{"compound": "cubic AlLi3", "space_group": "Fm-3m", "method": "DFT-PBEsol", "logarithmic mean energy of the phonons that couple [meV]": 19.2, "London penetration depth without defects [nm]": 36, "coherence length without defects [nm]": 471, "spread of the superconducting gap over the Fermi surface [%]": 25, "product of λ and the phonons' mean square energy [meV²]": 335}
{"compound": "rhombohedral InPmTe2", "space_group": "R-3m", "method": "PBEsol, at 300 K with vibrations", "volume at 300 K with vibrations by PBEsol [Å³ per atom]": 33.77}
{"compound": "ThCr2Si2-type Ru2BaAs2", "method": "phonons alone in PBEsol, at 300 K", "mean free path of electrons at 300 K [nm]": 10.5}
{"compound": "tetragonal Li2BeC2N4", "space_group": "P4_2/mcm", "method": "hybrid DFT (HSE06)", "theoretical band gap [eV]": 5.30}